Crystal	System	Functional	Remark	Result
SiO2 (amorphous)	one HCl molecule, at one cell's lowest site, centred 3.03 Å from the nearest atom of the undisturbed glass, closest contact H to O 1.90 Å	r²SCAN on r²SCAN+rVV10 geometries	not checked against measurements; a learned potential made the glass	solution energy E_sol (gas-phase reference, negative = bound) -0.19 eV
gas-phase reaction MoO2Br2 + Si(OOH)(OSiH3)3 → MoO(OOSi(OSiH3)3)(OH)Br2	second reactant: a molecular model of a hydroperoxide; surface modeled: silica	ωB97X-D3(BJ)	-	q_Hirshfeld(Mo) in the first reactant 0.83 e; internuclear distance of the reacting H–O bond in the second reactant 0.97 Å; second-reactant Mayer bond order for the H–O bond that undergoes reaction 0.96